HSE06 predicts that a sheet of BiSbSTe2 (two layers, turned 180°, Te over Te) has a theoretical energy gap of 0.85 eV.

PBEsol+D3(BJ) predicts that antifluorite Na2Se has a theoretical energy gap of 2.15 eV.

GGA-PBE gives Ba2SnPbAs2I2 in Pmm2, No. 25 (2 + 2 superlattice) a theoretical energy gap of 0.00 eV.

HSE06 predicts that LiCuTa2O6 in R32, No. 155 (1 + 1 superlattice) has a theoretical energy gap of 2.21 eV.

r²SCAN gives ordered PtGe0.25Si0.75 in Pm, No. 6 a theoretical energy gap of 0.00 eV.

HSE06 gives ordered Cd0.5Zn0.5Se0.5Te0.5 in R3m, No. 160 a theoretical energy gap of 1.70 eV.

HSE03 gives a free-standing 2D crystal of SnSSe (two layers, parallel, S over S) a theoretical energy gap of 1.30 eV.

revPBE gives TaVCN in Pmn21, No. 31 (1 + 1 superlattice) a theoretical energy gap of 0.00 eV.

GGA-PBEsol gives TiWSeS in P3m1 a theoretical energy gap of 0.00 eV.

GGA-PBE predicts that TiCrN2 in P4/mmm, No. 123 (3 + 3 superlattice) (remark: not the ground state) has a theoretical energy gap of 0.00 eV.

GGA-PBE gives ScAlN2 in P3m1 a theoretical energy gap of 3.29 eV.

PBE0@PBE predicts that Mg2PI in R3m, No. 160 has a theoretical energy gap of 2.52 eV.